crystal; symmetry; system; theory; result
NbVN₂; No. 51; neutral Nb_{V} defect, 32-atom cell; DFT (PBEsol); density of states N(E) averaged over approximately EF ± 0.4 eV 0.343 states/eV per atom
TiWO₅; No. 31; F_{O} defect (next to 1 Ti and 1 W), 10% F; DFT (PBEsol); density of states N(E) averaged over approximately EF ± 0.4 eV 0.228 states/eV per atom
A15 Nb₃Sb; -; -; LDA (VWN); density of states N(E) averaged over approximately EF ± 0.4 eV 0.762 states/eV per atom
WCrP₂; No. 156; -; DFT (r2SCAN); density of states N(E) averaged over approximately EF ± 0.4 eV 0.509 states/eV per atom
ZrNb₃C₄; No. 166; P_{C} defect (next to 3 Nb and 3 Zr), 25% P; LAK; density of states N(E) averaged over approximately EF ± 0.4 eV 0.387 states/eV per atom
Mg₁₄AgSb; No. 187; neutral Mgᵢ defect, 32-atom cell; DFT (PBEsol); density of states N(E) averaged over approximately EF ± 0.4 eV 0.383 states/eV per atom
Ti₄VCN₄; No. 160; O_{N} defect (site 3 of 4), 25% O; DFT-LDA; "density of states N(E) averaged over approximately EF ± 0.4 eV 0.548 states/eV per atom; spin polarisation near the Fermi level 4.94 %; net spin magnetization integrated over the cell 0.493 μ_B; max. atomic spin moment ms 0.367 μ_B"
HfZr₂Ti₃N₆; No. 1; -; DFT (r2SCAN); density of states N(E) averaged over approximately EF ± 0.4 eV 0.389 states/eV per atom